Computed values

PBEsol gives Hf replacing Zr in tetragonal Zr-V compound ZrV₂ [I4₁/amd] (under -1.2% of biaxial strain in the (001) plane, 12.5% Hf) a density of states within about 0.4 eV of the Fermi level of 1.791 states/eV per atom.

LDA predicts that a neutral Se interstitial in ZrSeTe [P3m1] (27-atom cell) has a density of states within about 0.4 eV of the Fermi level of 0.357 states/eV per atom.

SCAN predicts that Ti replacing Zr in C15 ZrMo₂ [Fd3̄m] (1 in 8) has a density of states within about 0.4 eV of the Fermi level of 0.602 states/eV per atom.

PBEsol gives P replacing O (site 1 of 3) in orthorhombic molybdenum tin oxide MoSn₃O₈ [Cmmm] (12.5% P) a density of states within about 0.4 eV of the Fermi level of 0.164 states/eV per atom.

PBEsol predicts that a neutral Ti vacancy (site 1 of 2) in WTi3O8 [Cmmm] (24-atom cell) (remark: doubtful) has a density of states within about 0.4 eV of the Fermi level of 0.000 states/eV per atom.

TPSS predicts that F replacing N (next to 6 Zr) in trigonal hafnium zirconium nitride HfZr₂N₃ [P3̄m1] (16.7% F) has a density of states within about 0.4 eV of the Fermi level of 0.384 states/eV per atom.

PBEsol predicts that As replacing Ge (next to 2 Ge and 2 Sn) in orthorhombic tin germanide SnGe₅ [Imm2] (under +1.6% of biaxial strain in the (100) plane ({110} on the underlying cubic axes), 4% As) has a density of states within about 0.4 eV of the Fermi level of 0.133 states/eV per atom.

r2SCAN predicts that tetragonal cobalt distannide [I4/mcm] has a density of states within about 0.4 eV of the Fermi level of 0.488 states/eV per atom.

PBEsol gives a substitutional Ru dopant in bcc iron [Im3̄m] (1 in 32) a density of states within about 0.4 eV of the Fermi level of 0.937 states/eV per atom, a spin polarisation near the Fermi level of 33.07 %, a net spin moment of the cell of 67.03 μB and a largest spin moment on one atom of 2.253 μB.

PBE predicts that a neutral missing W atom in trigonal ordered W₀.₅Mo₀.₅N [P3m1] (36-atom cell) has a density of states within about 0.4 eV of the Fermi level of 0.606 states/eV per atom.

PBEsol gives a neutral missing C atom in cubic Hf₄CN₃ [Pm3̄m] (32-atom cell) a density of states within about 0.4 eV of the Fermi level of 0.310 states/eV per atom.

PBE gives a neutral C interstitial in hexagonal TaSiC₂ [P6₃mc] (32-atom cell) a density of states within about 0.4 eV of the Fermi level of 0.325 states/eV per atom.

r2SCAN predicts that B replacing C (site 2 of 2) in rhombohedral niobium carbide Nb₄C₃ [R3̄m] (1 in 12) has a density of states within about 0.4 eV of the Fermi level of 0.371 states/eV per atom.

PBEsol gives orthorhombic silver lead gold antimonide Ag₃Pb₃AuSb [Pmm2] a density of states within about 0.4 eV of the Fermi level of 0.357 states/eV per atom.

r2SCAN gives orthorhombic Co-Ni-Cu compound Co₂NiCu [Pmm2] a density of states within about 0.4 eV of the Fermi level of 0.874 states/eV per atom, a spin polarisation near the Fermi level of -67.56 % and a largest spin moment on one atom of 1.919 μB.

vdW-DF2 predicts that Sb substituting for Te (site 1 of 8) in WMo3Te8 [Pm] (1 in 16) has a density of states within about 0.4 eV of the Fermi level of 0.354 states/eV per atom.